First-principles data

We ran r2SCAN+rVV10 on Ba5(S3)(HF2)2F6 [P1] and found that its formation energy is -3.14 eV/atom.
We ran r²SCAN on Ba2PdSi2O7 [P-421m, tetragonal] and found that its formation energy is -2.68 eV/atom.